{"formula": "wurtzite AlN", "sg": "P63mc", "case": "C on Al's site, charge +2, Cs symmetry, local vibrational mode: the 2nd highest of 3", "xc": "DFT-r2SCAN", "harmonic isotope shift ν(¹³C) − ν(¹²C) for substitution of the defect C atom [cm^-1]": -29.4}